Simulation summary

At the r²SCAN level, a Pb dopant on a Tl site in Tl₂PdHgCl₆ (C2/m, no. 12) (site fraction 1/6) shows a unit-cell parameter a of 11.50 Å, a lattice constant b of 6.920 Å, a length of lattice vector c of 8.048 Å, a mean distance between the dopant and its 9 nearest neighbours of 3.231 Å and a change in average atomic volume of -1.007 %. At the r²SCAN level, In substituting for Zn (next to 2 Se and 2 Te) in Zn4SSe2Te (Amm2) (1 in 16) shows a unit-cell parameter a of 4.073 Å, a lattice constant b of 8.181 Å, a length of lattice vector c of 11.52 Å, a mean distance between the dopant and its 4 nearest neighbours of 2.671 Å and a change in average atomic volume of 2.821 %. At the r²SCAN level, Y₆BiSe₅ (C2/m, no. 12) shows a unit-cell parameter a of 7.166 Å, a lattice constant b of 12.42 Å and a length of lattice vector c of 7.204 Å. According to r²SCAN, YRu₂GeP (I4mm, no. 107) has a unit-cell parameter a of 4.124 Å and a length of lattice vector c of 9.730 Å. At the r²SCAN level, a Pb dopant on a Bi site in Ba₂SnBiO₆ (Fm3̄m, no. 225) (site fraction 1/4) shows a unit-cell parameter a of 8.491 Å, a mean distance between the dopant and its 6 nearest neighbours of 2.174 Å and a change in average atomic volume of -0.780 %. According to r²SCAN, Al₄PAs₃ (Amm2, no. 38) has a unit-cell parameter a of 3.979 Å, a lattice constant b of 7.955 Å and a length of lattice vector c of 11.24 Å. At the r²SCAN level, MgCd₂Zn₃S₆ (Cm, no. 8) shows a unit-cell parameter a of 14.61 Å, a lattice constant b of 3.942 Å and a length of lattice vector c of 9.482 Å. At the r²SCAN level, a Mo dopant on a Co site in Co₃Si (P6₃/mmc, no. 194) (site fraction 1/18) shows a unit-cell parameter a of 4.943 Å, a length of lattice vector c of 3.946 Å, a mean distance between the dopant and its 12 nearest neighbours of 2.503 Å and a change in average atomic volume of 2.954 %. According to r²SCAN, Zr2Ti5N7 (I4/mmm) has a unit-cell parameter a of 3.086 Å and a length of lattice vector c of 30.38 Å. According to r²SCAN, Zn₂SSe (Pmc2₁, no. 26) has a unit-cell parameter a of 3.905 Å, a lattice constant b of 6.769 Å and a length of lattice vector c of 12.79 Å. At the GGA-PBEsol level, Hf substituting for Fe in FeAl (Pm-3m) (1 in 16) shows a unit-cell parameter a of 2.878 Å, a mean distance between the dopant and its 8 nearest neighbours of 2.673 Å and a change in average atomic volume of 3.511 %. At the r²SCAN level, an Y dopant on a Sc site (site 3 of 3) in Sc₅S₆ (C2/m, no. 12) (site fraction 1/15) shows a unit-cell parameter a of 6.384 Å, a lattice constant b of 11.04 Å, a length of lattice vector c of 6.400 Å, a mean distance between the dopant and its 6 nearest neighbours of 2.672 Å and a change in average atomic volume of 1.548 %. According to HSE, a S dopant on an O site (site 1 of 3) in Y₃O₄Cl (Cmcm, no. 63) (site fraction 1/16) has a unit-cell parameter a of 4.022 Å, a lattice constant b of 11.80 Å, a length of lattice vector c of 11.69 Å, a mean distance between the dopant and its 3 nearest neighbours of 2.645 Å and a change in average atomic volume of 2.400 %. At the HSE level, Cs3Cl2Br (P-3m1) shows a unit-cell parameter a of 5.048 Å, a length of lattice vector c of 12.38 Å, a calculated density of 3.339 g/cc, a mean nearest-neighbor separation of 3.554 Å and a shortest interatomic distance d_min of 3.536 Å. At the r²SCAN level, a Cu dopant on an Ag site in Ag₂HgGeSe₃Te (Cm, no. 8) (site fraction 1/8) shows a unit-cell parameter a of 8.616 Å, a lattice constant b of 8.439 Å, a length of lattice vector c of 7.348 Å, a mean distance between the dopant and its 4 nearest neighbours of 2.462 Å and a change in average atomic volume of -1.692 %. At the r²SCAN level, Cl substituting for Br (next to 1 Bi) in Cs3Bi2Br9 (P-3m1) (1 in 18) shows a unit-cell parameter a of 8.004 Å, a length of lattice vector c of 10.00 Å, an average distance from the dopant site to its nearest neighbor of 2.581 Å and a change in average atomic volume of -0.148 %. According to r²SCAN, a Cu dopant on a Pt site in BaSrPt (F4̄3m, no. 216) (site fraction 1/8) has a unit-cell parameter a of 7.554 Å, a mean distance between the dopant and its 8 nearest neighbours of 3.332 Å and a change in average atomic volume of 0.931 %. Measurements on Ta2AlC (P63/mmc) find a = 3.07, c = 13.8 Å (MAX phase). At the GGA-PBEsol level, Ta₂AlC MAX phase (P6₃/mmc, no. 194) shows a unit-cell parameter a of 3.067 Å and a length of lattice vector c of 13.86 Å. According to r²SCAN, InGaAl2N4 (I-4) has a unit-cell parameter a of 4.569 Å and a length of lattice vector c of 9.041 Å. At the r²SCAN level, ScGe3 (Cmcm) shows a unit-cell parameter a of 3.877 Å, a lattice constant b of 19.92 Å and a length of lattice vector c of 3.829 Å. At the r²SCAN level, Pt2Pd8Bi (P-1) shows a unit-cell parameter a of 3.996 Å, a lattice constant b of 6.208 Å and a length of lattice vector c of 7.459 Å. At the r²SCAN level, Mg₂Ti₄CN (P3̄m1, no. 164) shows a unit-cell parameter a of 3.074 Å and a length of lattice vector c of 14.70 Å. At the GGA-PBEsol level, Ba₅Au₂Bi (Fmmm, no. 69) shows a unit-cell parameter a of 12.49 Å, a lattice constant b of 12.51 Å and a length of lattice vector c of 15.22 Å. At the rVV10 level, LaAuSTe (R3̄m, no. 166) shows a unit-cell parameter a of 4.737 Å, a length of lattice vector c of 36.34 Å, a calculated density of 6.991 g/cc, a mean nearest-neighbor separation of 2.808 Å and an average layer spacing d_avg of 12.11 Å.